Simulation summary

We ran DFT (r2SCAN) on a neutral vacant Co site in Sr$_{2}$CoAuN (#123) (30 atoms per supercell) (remark: doubtful) and found that its spin polarization ratio near the Fermi energy is -4.64 %, its net spin magnetization integrated over the cell is 1.53 Bohr magnetons and its largest local magnetic moment (spin contribution) is 1.353 Bohr magnetons.